DFT results

r2SCAN + spin-orbit coupling predicts that holes in ScInF6 (R-3) (remark: The holes are so heavy that they may hop rather than move in bands, which the calculation assumes) has a Seebeck coefficient at 600 K and a carrier concentration of 1e+18 cm⁻³ of 885 μV K⁻¹, a Seebeck coefficient at 600 K and a carrier concentration of 1e+19 cm⁻³ of 686 μV K⁻¹, a Seebeck coefficient at 600 K and a carrier concentration of 1e+20 cm⁻³ of 488 μV K⁻¹ and a Seebeck coefficient at 600 K and a carrier concentration of 1e+21 cm⁻³ of 289 μV K⁻¹. r2SCAN + spin-orbit coupling predicts that hole-type charge carriers in Hg(OH)F (P2_12_12_1, No. 19) has a Seebeck coefficient at 600 K and a carrier concentration of 1e+18 cm⁻³ of 753 μV K⁻¹, a Seebeck coefficient at 600 K and a carrier concentration of 1e+19 cm⁻³ of 555 μV K⁻¹, a Seebeck coefficient at 600 K and a carrier concentration of 1e+20 cm⁻³ of 358 μV K⁻¹ and a Seebeck coefficient at 600 K and a carrier concentration of 1e+21 cm⁻³ of 174 μV K⁻¹. r2SCAN + spin-orbit coupling gives electron carriers in CsSmO2 (P6_3/mmc, No. 194) a Seebeck coefficient at 600 K and a carrier concentration of 1e+18 cm⁻³ of -608 μV K⁻¹, a Seebeck coefficient at 600 K and a carrier concentration of 1e+19 cm⁻³ of -411 μV K⁻¹, a Seebeck coefficient at 600 K and a carrier concentration of 1e+20 cm⁻³ of -220 μV K⁻¹ and a Seebeck coefficient at 600 K and a carrier concentration of 1e+21 cm⁻³ of -70 μV K⁻¹. HSE06 + spin-orbit coupling gives holes in Ca5Al2P6 (Pbam) a Seebeck coefficient at 600 K and a carrier concentration of 1e+18 cm⁻³ of 635 μV K⁻¹, a Seebeck coefficient at 600 K and a carrier concentration of 1e+19 cm⁻³ of 436 μV K⁻¹, a Seebeck coefficient at 600 K and a carrier concentration of 1e+20 cm⁻³ of 237 μV K⁻¹ and a Seebeck coefficient at 600 K and a carrier concentration of 1e+21 cm⁻³ of 31 μV K⁻¹. HSE06 + spin-orbit coupling gives electrons in CaGe(BO3)2 (R-3) a Seebeck coefficient at 600 K and a carrier concentration of 1e+18 cm⁻³ of -648 μV K⁻¹, a Seebeck coefficient at 600 K and a carrier concentration of 1e+19 cm⁻³ of -450 μV K⁻¹, a Seebeck coefficient at 600 K and a carrier concentration of 1e+20 cm⁻³ of -257 μV K⁻¹ and a Seebeck coefficient at 600 K and a carrier concentration of 1e+21 cm⁻³ of -87 μV K⁻¹. r2SCAN + spin-orbit coupling gives hole-type charge carriers in Sr4Al6CrO16 (I-4m2, No. 119) a Seebeck coefficient at 600 K and a carrier concentration of 1e+18 cm⁻³ of 662 μV K⁻¹, a Seebeck coefficient at 600 K and a carrier concentration of 1e+19 cm⁻³ of 464 μV K⁻¹, a Seebeck coefficient at 600 K and a carrier concentration of 1e+20 cm⁻³ of 270 μV K⁻¹ and a Seebeck coefficient at 600 K and a carrier concentration of 1e+21 cm⁻³ of 93 μV K⁻¹. r2SCAN + spin-orbit coupling gives hole-type charge carriers in Al8SbAs7 (F-43m, No. 216) a Seebeck coefficient at 600 K and a carrier concentration of 1e+18 cm⁻³ of 578 μV K⁻¹, a Seebeck coefficient at 600 K and a carrier concentration of 1e+19 cm⁻³ of 382 μV K⁻¹, a Seebeck coefficient at 600 K and a carrier concentration of 1e+20 cm⁻³ of 200 μV K⁻¹ and a Seebeck coefficient at 600 K and a carrier concentration of 1e+21 cm⁻³ of 78 μV K⁻¹. HSE06 + spin-orbit coupling gives electron carriers in Ag2CdSiTe4 (I-42m, No. 121) a Seebeck coefficient at 600 K and a carrier concentration of 1e+18 cm⁻³ of -335 μV K⁻¹, a Seebeck coefficient at 600 K and a carrier concentration of 1e+19 cm⁻³ of -177 μV K⁻¹ and a Seebeck coefficient at 600 K and a carrier concentration of 1e+20 cm⁻³ of -109 μV K⁻¹.